1. Cu2Sc2Se2TeS (P1), lattice parameters set to Cu2Al2Se2TeS values: r2SCAN0 theoretical energy gap 2.47 eV
2. Sr3Pd3Ga2Sn (Cm): r2SCAN theoretical energy gap 0.00 eV